First-principles data

Task: estimate the r2SCAN+rVV10 result for MeOH adsorbed on fluorinated MgO(111), with 13.1 bridging F per nm² (intact molecule, surface coverage 1.09 nm^-2) (remark: not checked against measurements).
Answer: ΔE_ads (negative means binding) -0.22 eV